Computed values

| crystal | symmetry | case | functional | remark | result |
|---|---|---|---|---|---|
| CoIn₈ | No. 157 | - | HSE06 | - | density of electronic states g(E) within roughly 0.4 eV on either side of the Fermi level 0.378 states/eV per atom |
| Y₂PtTe | No. 160 | (112̄0)-oriented surface, film thickness 12.4 Å | r²SCAN+SOC | - | density of electronic states g(E) within roughly 0.2 eV on either side of the Fermi level 0.356 states/eV per atom |
| Ga₂Al₂AsSb₃ | No. 6 | As-site S (SAs) (next to 1 Al and 3 Ga), 1-in-4 replacement | r²SCAN+D3(BJ)-ATM | doubtful | ΔE_sub 0.24 eV |
| Cs₂CrF₆ | No. 225 | (110)-oriented surface, film thickness 6.3 Å | HLE16 | - | maximum spin magnetic moment on a single atom 2.355 μB |
| CsAlC₂O₆ | No. 2 | - | MACE-MPA-0 (machine-learned potential) | - | volume per atom 13.7 Å^3/atom |
| Pb₃Sn₂Se₂Te₃ | No. 12 | (100)-oriented surface, film thickness 6.4 Å | HSE12 | - | theoretical bandgap energy 0.60 eV |
| CuTa2O6 | Imm2 | (100) surface, 8.5 Å film | r2SCAN | - | maximum spin magnetic moment on a single atom 0.636 μB |
| Mg3La2YAg3 | Amm2 | - | PET-OMat-S (machine-learned potential) | - | G_VRH 13.17 GPa; aggregate Young's modulus Y (VRH) 36.18 GPa; ω_max(Γ) of the simulation cell 228.8 cm⁻¹; energy relative to the composition-weighted average of MgLaAg and MgYAg in their P6̄2m forms 5.067 meV/atom; isotropic Poisson ratio (VRH) 0.373; longitudinal sound speed in the polycrystalline material 3.438 km s⁻¹ |
| CoNi4 | R-3m | (10-11) surface, 4.2 Å film | PBEsol | - | magnetic moment per atom 0.92 μ_B/atom |
| Mg₂LaPt₂ | No. 139 | (100)-oriented surface, film thickness 10.2 Å | LDA | - | work function 3.75 eV |
| TaW₃SSe₇ | No. 6 | - | rVV10 | - | density of electronic states g(E) within roughly 0.4 eV on either side of the Fermi level 0.306 states/eV per atom |
| Ag₃Br₂Cl₂ | No. 2 | (110)-oriented surface, film thickness 9.2 Å | MACE-MPA-0 (machine-learned potential) | - | surface formation energy 0.09 J/m² |